With r2SCAN, we obtain for SrCaCuGa (Amm2) a Sr 4d projected DOS at the Fermi level (states/eV per Sr atom) of 0.79, a Ca 3d projected DOS at the Fermi level (states/eV per Ca atom) of 0.50, a Cu 3d projected DOS at the Fermi level (states/eV per Cu atom) of 0.12, a Ga 4s projected DOS at the Fermi level (states/eV per Ga atom) of 0.019 and a Ga 4p projected DOS at the Fermi level (states/eV per Ga atom) of 0.94.
With r2SCAN, we obtain for Rh4Pd5Ge4 (I4/m) a Rh 4d projected DOS at the Fermi level (states/eV per Rh atom) of 1.03, a Pd 4d projected DOS at the Fermi level (states/eV per Pd atom) of 0.32, a Ge 4s projected DOS at the Fermi level (states/eV per Ge atom) of 0.064 and a Ge 4p projected DOS at the Fermi level (states/eV per Ge atom) of 0.31.